interstitial H in amorphous In2O3 (in cells of 150 atoms); r2SCAN meta-GGA (remark: a learned potential made the glass; not checked against measurements; the RPA puts such levels lower in energy); σ[ε(+1/-1)] across samples (lowest-energy site for each q, only the hydride for q = -1) 0.07 eV